Calculated properties

At the TASK level, interstitial H near the interface of amorphous Al2O3 on amorphous InGaZn4O7 (0.8 Å into the amorphous Al2O3 from interface 1, bonded to 1 O at charge +1, bonded to 1 Ga at charge -1) (remark: one site in one model; shallow levels aren't counted; includes a wider rearrangement of the stack) shows a stable charge state q at E_F = E_V (amorphous InGaZn₄O₇) of 1 e and an equilibrium defect charge in the n-type limit, E_F = E_C of amorphous InGaZn₄O₇ of -1 e.